{"compound": "At6KRb5", "space_group": "#12", "method": "r²SCAN+rVV10", "mean Bader basin volume (Rb) [Å³]": 31.2, "mean Bader basin volume (K) [Å³]": 24.2, "mean Bader basin volume (At) [Å³]": 71.0}